Task: estimate the DFT (PBEsol) result for K₂CdBr₂Cl₂ (space group C2/m).
Answer: electron effective mass m* 0.36 m0

Task: estimate the SevenNet-0 (machine-learned potential) result for RbNa2P (space group R-3m) (remark: doubtful: it relaxed to a cell whose proportions differ from the given one's by over 8%; without LO-TO splitting).
Answer: top zone-centre optical mode 229 cm⁻¹

Task: estimate the hybrid DFT (HSE06) result for Si2CGe (space group Fmm2) (-1.6% uniaxial strain along [001]).
Answer: lowest zone-centre optic mode frequency (negative when imaginary) 160.2 cm⁻¹

Task: estimate the PBEsol+D3(BJ) result for LaAuS₂O (space group P2₁) (remark: doubtful: it includes the strain energy of another functional's geometry).
Answer: ΔE_mix vs. P21/m LaAuO₃ and P21/m LaAuS₃ 58.41 meV atom⁻¹

Q: What does hybrid DFT (HSE06) give for KSnH (space group Ama2) (-3% biaxial strain in the (001) plane, other dimensions held)?
A: The mean nearest-neighbor separation is 2.061 Å, the shortest Sn–X distance (X in the first shell) is 1.796 Å and the first-shell Sn bond distance (max.) is 1.796 Å.

Q: What does DFT (r2SCAN) give for Al₃GaN₃As (space group Cm)?
A: The mean interatomic distance between gallium and its 2 nearest neighbouring atoms is 1.983 Å and the mean interatomic distance between aluminum and its 2 nearest neighbouring atoms is 1.961 Å.

Q: What does DFT (PBEsol) give for SrS₃ (space group P4̄2₁m)?
A: The bulk modulus K is 46 GPa.

Task: estimate the r2SCAN+SOC result for CuAg3 (space group Pm-3m).
Answer: computed energy gap 0.00 eV

Task: estimate the DFT (LDA) result for CaLu₂Ru (space group P4/mmm).
Answer: near-Fermi-level density of states (DOS, window half-width ≈ 0.2 eV) 0.679 states/eV per atom

Q: What does DFT (r2SCAN) give for NbRuAs (space group F4̄3m)?
A: The electron effective mass m* is 0.30 m0.

Q: What does PET-OMat-S (machine-learned potential) give for IrNi₂Cu (space group P4/mmm)?
A: The cell volume per atom is 12.1 A^3/atom.

Task: estimate the GFN1-xTB (tight binding) result for In2Ga3BP6 (space group Pmm2).
Answer: cell volume per atom 21.6 A^3/atom

Q: What does DFT (r2SCAN) give for TaCuPtPd (space group I4̄m2)?
A: The cell volume per atom is 14.7 A^3/atom.

Task: estimate the hybrid DFT (HSE06) result for La₂AuAg₃ (space group Pmm2).
Answer: formation energy per atom -0.44 eV/atom

Task: estimate the DFT (r2SCAN) result for PtAl4Si (space group P4/mmm).
Answer: cell volume per atom 17.4 A^3/atom

Q: What does DFT (PBEsol) give for CuGePS (space group R3m)?
A: The formation energy per atom is -0.26 eV/atom.

Q: What does DFT (r2SCAN) give for FeInF₆ (space group R3̄) (remark: not the ground state)?
A: The lowest zone-centre optic mode frequency (negative when imaginary) is 121.9 cm⁻¹.

Task: estimate the PET-OMAD-S (machine-learned potential) result for MgNbPd₆ (space group P4/mmm).
Answer: cell volume per atom 14.9 A^3/atom

Q: What does DFT (PBEsol) give for LaCuTe (space group P6̄m2) (on the lattice of LaPdTe)?
A: The (ρλ)_ab is 77.53 10⁻¹⁶ Ω m² and the ρλ along the c-axis is 66.42 10⁻¹⁶ Ω m².

Q: What does MS2 give for PbZn3TeSSe2 (space group Cm)?
A: The computed minimum direct energy gap is 1.827 eV.

Task: estimate the hybrid DFT (HSE06) result for Ga₄NP₂Bi (space group Pmm2) (remark: without LO-TO splitting).
Answer: top zone-centre optical mode 444 cm⁻¹

Task: estimate the HISS result for Ag2Cu2Sn (space group I4mm).
Answer: computed energy gap 0.00 eV

Task: estimate the SevenNet-l3i5 (machine-learned potential) result for CaZnPb (space group P63mc) (at 0.5 GPa).
Answer: lowest zone-centre optic mode frequency (negative when imaginary) 58.91 cm⁻¹

Task: estimate the hybrid DFT (HSE06) result for ordered Ba₀.₅Sr₀.₅Al₂S₂Se₂ (space group C222) (at 6 GPa).
Answer: computed minimum direct energy gap 4.290 eV